r²SCAN+rVV10//rev-vdW-DF2 run on SiHN(CH3)2* → SiN(CH3)2* + H* on Mo(111) (remark: the same calculation in rev-vdW-DF2 missed its lab check) finished: activation barrier relative to the adsorbed reactant = 0.16 eV
rev-vdW-DF2 run on elementary step Ru(acac)(CO)* → Ru(CO)* + acac* over Ru(10-15), acac: acetylacetonate (remark: this method missed its lab check; the barrier may be too low, as DFT didn't follow the whole path) finished: activation barrier relative to the adsorbed reactant = 0.49 eV
rev-vdW-DF2 run on CH3CH(CH2)NCHCNC(CH2)CH3 dissociation into CH3C(CH2)NCCHN and CH3CHCH2 on the Ni-terminated (100) surface of δ-Ni2Si (lattice axes b < a < c) (remark: this method missed its lab check) finished: activation barrier relative to the adsorbed reactant = 1.19 eV
r²SCAN+rVV10//rev-vdW-DF2 run on cyclo[CCCHCHCH]* → CCHCHCHC* on Rh(211) (remark: the same calculation in rev-vdW-DF2 missed its lab check; the slab's lower magnetic state isn't used) finished: activation barrier relative to the adsorbed reactant = 0.44 eV
RPBE//rev-vdW-DF2 run on the reaction CH2CC* → CHCC* + H* on Ni(111) finished: activation barrier relative to the adsorbed reactant = 1.07 eV
RPBE//rev-vdW-DF2 run on CH3NC(CH3)O* → CH3C(O)NCH2* + H* on Ir(111) finished: activation barrier relative to the adsorbed reactant = 1.03 eV
r²SCAN+rVV10//rev-vdW-DF2 run on Mo(NH)(CO)3* dissociation to MoN(CO)3* and H* on the Mo/N termination of β-Mo2N(001) (remark: the same calculation in rev-vdW-DF2 missed its lab check) finished: activation barrier relative to the adsorbed reactant = 1.53 eV
optB88-vdW//rev-vdW-DF2 run on reaction CH3C* → CH3* + C* on Si-terminated hexagonal MoSi2(10-11) (remark: the same calculation in rev-vdW-DF2 missed its lab check) finished: activation barrier relative to the adsorbed reactant = 2.02 eV
RPBE//rev-vdW-DF2 run on cyclo[C(CH2CH3)(SiCl2)CHCHCHCH](ad) → C2H5C5H4(ad) + SiCl2(ad) on NiSi2(111) (Si-terminated) finished: activation barrier relative to the adsorbed reactant = 1.45 eV
r²SCAN+rVV10//rev-vdW-DF2 run on SiH2F2* dissociation to SiHF2* + H* on Si-terminated IrSi(011) (cell axes ordered b < a < c) (remark: the same calculation in rev-vdW-DF2 missed its lab check; the path may rise further; only an estimate, as no saddle converged; further bonds break past the saddle) finished: activation barrier relative to the adsorbed reactant = 0.02 eV, transition-state energy referenced to the vapor-phase reactant = -0.32 eV
r²SCAN+rVV10//rev-vdW-DF2 run on HCOOH* → HCOO* + H* on Cu(111) (remark: the same calculation in rev-vdW-DF2 missed its lab check) finished: activation barrier relative to the adsorbed reactant = 0.58 eV, transition-state energy referenced to the vapor-phase reactant = -0.04 eV
rev-vdW-DF2 run on reaction ScCp2Cl* → ScCp2* + Cl* on Al/Sc-terminated Al3Sc(111) (remark: this method missed its lab check) finished: activation barrier relative to the adsorbed reactant = 0.23 eV, transition-state energy referenced to the vapor-phase reactant = -1.17 eV
RPBE//rev-vdW-DF2 run on the reaction CoO(iPr-amd)* → Co(iPr-amd)* + O* on Co(0001), iPr-amd: N,N'-diisopropylacetamidinate (remark: the saddle has no imaginary mode on a rigid slab; the barrier may be far too high, as the path may not begin at the reactant's lowest pose) finished: activation barrier relative to the adsorbed reactant = 1.13 eV
optB88-vdW//rev-vdW-DF2 run on reaction SiH* → H* + Si* on Ni/Si-terminated NiSi(010) (axes b < a < c) (remark: the same calculation in rev-vdW-DF2 missed its lab check) finished: activation barrier relative to the adsorbed reactant = 0.16 eV
rev-vdW-DF2 run on the reaction CH2C* → CH2* + C* on Si-terminated Mo3Si(110) (remark: this method missed its lab check) finished: activation barrier relative to the adsorbed reactant = 1.73 eV
optB88-vdW//rev-vdW-DF2 run on decomposition of surface-bound CH3CH(CH3)NC(CH2)NCH(CH3)CH3 to surface-bound CH3CH(CH3)NCCH2 and CH3CH(CH3)N on silicon-terminated CoSi2(111) (remark: the same calculation in rev-vdW-DF2 missed its lab check) finished: activation barrier relative to the adsorbed reactant = 0.95 eV
optB88-vdW//rev-vdW-DF2 run on surface reaction Al(N(CH3)2)F2(ads) → AlF2(ads) + N(CH3)2(ads) on the Al termination of RuAl(100) (remark: the same calculation in rev-vdW-DF2 missed its lab check) finished: activation barrier relative to the adsorbed reactant = 1.33 eV, transition-state energy referenced to the vapor-phase reactant = -1.71 eV
rev-vdW-DF2 run on dissociation step *CHCHCHCC → *CHCHCH + *C2 on the Al-terminated (001) facet of theta-phase CuAl2 (remark: this method missed its lab check) finished: activation barrier relative to the adsorbed reactant = 0.98 eV
rev-vdW-DF2 run on iodine loss from adsorbed TiI2 (TiI2* → TiI* + I*) on the Si/Ti-terminated C54-TiSi2(131) slab with bulk axes a < b < c (remark: this method missed its lab check) finished: activation barrier relative to the adsorbed reactant = 0.76 eV
r²SCAN+rVV10//rev-vdW-DF2 run on reaction CN* → C* + N* on N/Ti-terminated TiN(100) (remark: the same calculation in rev-vdW-DF2 missed its lab check; a much lower path may exist) finished: activation barrier relative to the adsorbed reactant = 3.60 eV
r²SCAN+rVV10//rev-vdW-DF2 run on CH3N(CH)CCH2(ads) → CH3N(CH)CCH(ads) + H(ads) on CoAl(110) with mixed Al/Co termination (remark: the same calculation in rev-vdW-DF2 missed its lab check; the slab's lower magnetic state isn't used) finished: activation barrier relative to the adsorbed reactant = 0.32 eV
rev-vdW-DF2 run on Rh(cyclo[CCHCHCHCH])(C2H4)2* → Rh(C2H4)2* + cyclo[CCHCHCHCH]* on the Al/Rh-terminated RhAl(110) surface (remark: this method missed its lab check) finished: activation barrier relative to the adsorbed reactant = 0.43 eV